Computed values

MACE-MPA-0 (machine-learned potential) run on Co4Si in I4/m, -1% uniaxial strain along [001] finished: lowest zone-center optical phonon frequency (negative if imaginary) = 169.0 cm⁻¹
r²SCAN+D4 run on Mg2AgInS4 in I-42m, tetragonal finished: lowest zone-center optical phonon frequency (negative if imaginary) = 58.21 cm⁻¹, orientationally averaged electronic relative permittivity εr,∞ = 4.833, isotropically averaged refractive index n(λ → ∞) = 2.198, Δn (ne − no) = -0.032